{"formula": "reaction H2O + Sc(OH)2(NHSc(OH)2(H2O))(H2O) → Sc(OH)2(NH2)(H2O) + Sc(OH)3(H2O) in water", "case": "undissociated solutes at 1 mol L⁻¹ in pure water, no explicit solvent molecules", "xc": "ωB97M-V/C-PCM//B3LYP-D4", "remark": "checked against only a few measurements", "Gibbs free energy of reaction at 25 °C [kJ/mol]": -45.6}